First-principles data

Q: What does LDA give for a thin film exposing the (110) face of PtNiZn$_{2}$ (approximately 9 Å in thickness, {101}-oriented in the parent tetragonal frame, palladium in place of the outermost nickel) (remark: doubtful)?
A: The near-Fermi-level density of states (DOS, window half-width ≈ 0.2 eV) is 0.323 states/eV per atom.

Q: What does LDA give for the neutral point defect Ga$_{\mathrm{Al}}$ (site 2 of 5) in GaAl$_{5}$N$_{6}$ [Cm] (36-atom supercell, referenced to the pure elements)?
A: The formation energy is 1.88 eV.

Task: estimate the LDA result for Sc$_{2}$MgZnAl$_{2}$O$_{8}$ [Imm2].
Answer: average volume per atom 10.4 Å^3/atom

Q: What does r2SCAN+rVV10 give for the (001) surface of MnP-type NiSi [Pnma] (8.5 Å film) (remark: doubtful: it includes the strain energy of another functional's geometry)?
A: The surface energy is 2.34 J m⁻².

Q: What does PBEsol give for the (100) surface plane of alpha-CsHF$_{2}$ [I4/mcm] (film thickness 15.3 Å)?
A: The computed band gap is 6.41 eV.

Q: What does PBEsol give for the (100) surface of NbAs2 [C2/m] (8.2 Å film)?
A: The WF is 4.65 eV.

Task: estimate the MACE-MPA-0 (machine-learned potential) result for the neutral point defect V$_{\mathrm{Ti}}$ in Ti [Fm$\bar{3}$m] (27-atom supercell, referenced to the pure elements).
Answer: formation energy 2.12 eV
When Ti (P63/mmc) is measured, the vacancy formation energy is 1.27 eV.

Q: What does PBEsol+D3(BJ) give for a 2D sheet of Al$_{6}$Te$_{2}$SSe$_{3}$ (remark: doubtful)?
A: The ionization energy is 5.30 eV.